At the LDA level, VNbTiN3 in Imm2, no. 44 shows a longest Ti–X distance (X = first-shell neighbor) of 2.107 angstrom.
According to PBE, Ti3HfO8 in Cmmm, no. 65 (uniaxially strained by +2% along [100]) has a longest Ti–X distance (X = first-shell neighbor) of 2.050 angstrom and an average transverse strain of -0.246 %.
According to PBEsol, TiZrO4 in Cmmm, no. 65 (uniaxially strained by +2.25% along [010]) has a longest Ti–X distance (X = first-shell neighbor) of 2.002 angstrom and an average transverse strain of -0.214 %.
At the PBE+D3(BJ) level, SnTiTe4 in P2/m, no. 10 (uniaxially strained by -1% along [010]) shows a longest Ti–X distance (X = first-shell neighbor) of 2.765 angstrom and an average transverse strain of 0.234 %.
At the PBE level, FeB-type TiB ((100) biaxial strain, ε = +1%) shows a longest Ti–X distance (X = first-shell neighbor) of 2.587 angstrom and an out-of-plane strain normal to (100) of -0.472 %.
At the PBEsol level, Ti2CSi in Pmm2, no. 25 ((001) biaxial strain, ε = +0.8%) shows a longest Ti–X distance (X = first-shell neighbor) of 2.209 angstrom and an out-of-plane strain normal to (001) of -0.535 %.
At the PBE level, Ti3W9Al4 in C2 (+0.8% biaxial strain in the (001) plane) shows a longest Ti–X distance (X = first-shell neighbor) of 3.175 angstrom and an out-of-plane strain normal to (001) of -0.425 %.
At the r2SCAN level, Ti3MoAl8 in Amm2 (+0.75% uniaxial strain along [100]) shows a longest Ti–X distance (X = first-shell neighbor) of 3.055 angstrom and an average transverse strain of -0.204 %.
At the PBEsol level, TiTa5C6 in C2/m, no. 12 ((001) biaxial strain, ε = -1.2%) shows a longest Ti–X distance (X = first-shell neighbor) of 2.190 angstrom and an out-of-plane strain normal to (001) of 0.803 %.
According to PBEsol, Ti3HfSi2Ge2 in Pm, no. 6 (uniaxially strained by +2% along [100]) has a longest Ti–X distance (X = first-shell neighbor) of 2.944 angstrom and an average transverse strain of -0.467 %.
According to PBEsol, HfTi2CN2 in Imm2, no. 44 has a longest Ti–X distance (X = first-shell neighbor) of 2.211 angstrom.
At the r2SCAN level, TiSiO4 in C2/m (-1.5% uniaxial strain along [010]) shows a longest Ti–X distance (X = first-shell neighbor) of 1.977 angstrom and an average transverse strain of 0.481 %.
At the PBE level, NbTi2N3 in Immm, no. 71 (uniaxially strained by +1.5% along [100]) shows a longest Ti–X distance (X = first-shell neighbor) of 2.157 angstrom and an average transverse strain of -0.419 %.
According to PBE, VTiW2O8 in Pmmm, no. 47 ((001) biaxial strain, ε = +3%) (remark: doubtful) has a longest Ti–X distance (X = first-shell neighbor) of 2.037 angstrom and an out-of-plane strain normal to (001) of -1.248 %.
According to PBE+D3(BJ), Ti4S7Te in Pm, no. 6 ((001) biaxial strain, ε = +1%) has a longest Ti–X distance (X = first-shell neighbor) of 2.511 angstrom and an out-of-plane strain normal to (001) of -0.905 %.
At the LDA level, Ti2Ag in I4/mmm (+3% uniaxial strain along [110]) (remark: doubtful) shows a longest Ti–X distance (X = first-shell neighbor) of 2.889 angstrom.